First-principles data

## Si dangling bond (backed by two Si and one O) near the interface of SiO2 on Si(001) under 1.5% biaxial compression, 0.7 Å into the Si from interface 2, total charge 0, reaction: Si• + H2 → Si-H + H
DFT-r2SCAN results
remark: one path at one site in one model; the released atom ends up bonded, not free; the same calculation in HSE06 missed its lab check
EIS relative to neutral DB + H2(g): 0.55 eV
TS energy referenced to the separated reactants, neutral dangling bond and gas-phase H2: 0.94 eV
ΔEFS vs. DB⁰ + H2(g): 0.53 eV

## threefold-coordinated C atom with one dangling bond and three Si neighbours, near the interface between SiO2 and the polar (0001) and (000-1) faces of 4H-SiC (model no. 4), 0.7 Å into the 4H-SiC from interface 2, the C face, (000-1), of 4H-SiC against SiO2, total charge 0, reaction: C• + H2 → C-H + H
r²SCAN+rVV10 results
remark: one path at one site in one model; the same calculation in HSE06 missed its lab check
EIS relative to neutral DB + H2(g): -0.10 eV
TS energy referenced to the separated reactants, neutral dangling bond and gas-phase H2: 0.30 eV
ΔEFS vs. DB⁰ + H2(g): 0.04 eV
reaction energy from isolated reactants to isolated products: 0.21 eV